Calculated properties

Calculations on MnCa26O27 (space group Fm-3m, no. 225) with r2SCAN0 (remark: the magnetic order is undecided) yield a largest atomic moment of 4.42 μB and a magnetisation of 0.08 T.
Calculations on ZnMn8La18Sb36 (space group C2, no. 5) with DFT (r2SCAN) (remark: the magnetic order is undecided) yield a largest atomic moment of 4.10 μB, a magnetisation of 0.23 T, a size of the spin polarisation at Fermi level of 58 % and a lead of parallel spins over the best other order of 2 meV per magnetic atom.